DFT results

When the Σ5(670)/(92̄0)[001] asymmetric tilt GB in fcc Rh is calculated with DFT (PBEsol) (remark: the same calculation in r2SCAN missed its lab check), the grain boundary energy is 1.774 J/m².